Ag$_{8}$Li (P$\bar{3}$m1, no. 164), -2.25% uniaxial strain along [0001] | CHGNet 0.3.0 (machine-learned potential) | strain energy per atom 1.821 meV per atom | uniaxial stress σ (positive in tension) -1.583 GPa